Within r2SCAN+rVV10, hexagonal niobium diboride (No. 191) (same cell size and shape as VB2) is found to have an elastic stiffness c13 of 433.7 GPa, an elastic stiffness c33 of 929.2 GPa, an elastic stiffness c44 of 436.1 GPa, a Poisson's ratio (Voigt–Reuss–Hill average) of 0.249, a vL (polycrystal) of 11.46 km s⁻¹ and a transverse wave speed cT in a polycrystalline solid of 6.630 km s⁻¹. CuPt-ordered Ga0.5Al0.5As (No. 160) (ε_[0001] = -1.5%, uniaxial) was studied in MACE-MPA-0 (machine-learned potential), where its strain energy per atom equals 1.980 meV per atom and its stress along the uniaxial loading direction (positive for tension) equals -1.793 GPa.